DFT results

| Compound | Space group | Method | Result | lab value |
|---|---|---|---|---|
| Ti4MoCo | P3m1 | r2SCAN | volumetric mass density 6.23 g/cm3; E_hull (compound itself excluded from the hull) 80 meV per atom; crystal binding energy relative to isolated atoms 4.93 eV/atom; electronic density of states at the Fermi level N(EF) 0.93 per eV per atom | - |
| TlSbP2S6 | P21 | r²SCAN+rVV10 | volumetric mass density 3.98 g/cm3; E_hull (compound itself excluded from the hull) -21 meV per atom; crystal binding energy relative to isolated atoms 3.46 eV/atom | - |
| triclinic Nb2GdO6 | P-1 | r²SCAN+rVV10 | volumetric mass density 5.94 g/cm3; E_hull (compound itself excluded from the hull) 102 meV per atom; crystal binding energy relative to isolated atoms 7.04 eV/atom | - |
| NaOCN | R3m | r2SCAN | volumetric mass density 1.94 g/cm3; E_hull (compound itself excluded from the hull) 79 meV per atom; crystal binding energy relative to isolated atoms 5.12 eV/atom | density = 1.937 g/cm³ (F5_1 type) |
| BeZnGe2As4 | I-4 | r²SCAN+rVV10 | volumetric mass density 5.16 g/cm3; E_hull (compound itself excluded from the hull) 9 meV per atom; crystal binding energy relative to isolated atoms 3.46 eV/atom | - |
| tetragonal ordered Mg0.5Cd0.5Te | P-4m2 | vdW-DF3-opt2 | volumetric mass density 4.74 g/cm3; E_hull (compound itself excluded from the hull) 2 meV per atom | - |
| Y11Ni4Zn9 | Cmmm | r2SCAN | volumetric mass density 5.96 g/cm3; E_hull (compound itself excluded from the hull) 15 meV per atom; crystal binding energy relative to isolated atoms 3.60 eV/atom; electronic density of states at the Fermi level N(EF) 0.69 per eV per atom | - |
| Nb2Te | P4/nmm | r2SCAN | volumetric mass density 7.80 g/cm3; E_hull (compound itself excluded from the hull) 6 meV per atom; crystal binding energy relative to isolated atoms 5.38 eV/atom; electronic density of states at the Fermi level N(EF) 0.77 per eV per atom | - |
| cubic Ni2Sc | Fd-3m | r2SCAN | volumetric mass density 6.71 g/cm3; E_hull (compound itself excluded from the hull) -65 meV per atom; crystal binding energy relative to isolated atoms 4.93 eV/atom; electronic density of states at the Fermi level N(EF) 0.63 per eV per atom | - |
| ZnGa3ON3 | P1 | r2SCAN | volumetric mass density 6.00 g/cm3; E_hull (compound itself excluded from the hull) 32 meV per atom; crystal binding energy relative to isolated atoms 4.27 eV/atom | - |
| CeMo2Si2C | P4/mmm | r2SCAN | volumetric mass density 6.97 g/cm3; E_hull (compound itself excluded from the hull) -63 meV per atom; crystal binding energy relative to isolated atoms 5.90 eV/atom; electronic density of states at the Fermi level N(EF) 0.48 per eV per atom | - |
| triclinic Al7MnBe8Si8N24 | P1 | r2SCAN | volumetric mass density 3.34 g/cm3; E_hull (compound itself excluded from the hull) 59 meV per atom; crystal binding energy relative to isolated atoms 5.77 eV/atom | - |
| hexagonal Sn3NiZr5 | P63/mcm | PBEsol | volumetric mass density 7.87 g/cm3; E_hull (compound itself excluded from the hull) 9 meV per atom; electronic density of states at the Fermi level N(EF) 0.90 per eV per atom | - |
| tetragonal AlGaMgO4 | P4122 | r2SCAN | volumetric mass density 4.55 g/cm3; E_hull (compound itself excluded from the hull) -16 meV per atom; crystal binding energy relative to isolated atoms 5.63 eV/atom | - |
| TiSn2O4 | P42/mbc | r2SCAN | volumetric mass density 5.38 g/cm3; E_hull (compound itself excluded from the hull) 23 meV per atom; crystal binding energy relative to isolated atoms 5.43 eV/atom | - |
| cubic Al16Os7Sc6 | Fm-3m | r²SCAN+rVV10 | volumetric mass density 7.23 g/cm3; E_hull (compound itself excluded from the hull) 8 meV per atom; crystal binding energy relative to isolated atoms 5.65 eV/atom; electronic density of states at the Fermi level N(EF) 0.44 per eV per atom | - |
| tetragonal InKTe2 | I4/mcm | r²SCAN+rVV10 | volumetric mass density 5.01 g/cm3; E_hull (compound itself excluded from the hull) -93 meV per atom; crystal binding energy relative to isolated atoms 3.03 eV/atom | - |
| monoclinic Mn15Ca8GeSb16 | Cm | r²SCAN+rVV10 | volumetric mass density 5.04 g/cm3; E_hull (compound itself excluded from the hull) 33 meV per atom; crystal binding energy relative to isolated atoms 3.55 eV/atom | - |
| triclinic Ru15NiY16O48 | P-1 | r2SCAN | volumetric mass density 6.85 g/cm3; E_hull (compound itself excluded from the hull) 70 meV per atom; crystal binding energy relative to isolated atoms 6.22 eV/atom | - |
| TlTmTe2 | R-3m | r²SCAN+rVV10 | volumetric mass density 7.81 g/cm3; E_hull (compound itself excluded from the hull) -51 meV per atom | density = 7.58 g/cm³ (α-NaFeO2 type, X-ray density) |
| orthorhombic FeTi63 | Fmm2 | PBEsol | volumetric mass density 4.80 g/cm3; E_hull (compound itself excluded from the hull) 34 meV per atom; electronic density of states at the Fermi level N(EF) 0.95 per eV per atom | - |
| rhombohedral Pd3S4 | R-3m | r²SCAN+rVV10 | volumetric mass density 6.13 g/cm3; E_hull (compound itself excluded from the hull) 191 meV per atom; crystal binding energy relative to isolated atoms 3.89 eV/atom; electronic density of states at the Fermi level N(EF) 0.34 per eV per atom | - |
| hexagonal AlNiHf | P-62m | r2SCAN | volumetric mass density 9.48 g/cm3; E_hull (compound itself excluded from the hull) -66 meV per atom; crystal binding energy relative to isolated atoms 5.54 eV/atom; electronic density of states at the Fermi level N(EF) 0.33 per eV per atom | - |
| cubic LaCa7F16 | Fm-3m | PBE0 | volumetric mass density 3.54 g/cm3; E_hull (compound itself excluded from the hull) 69 meV per atom | - |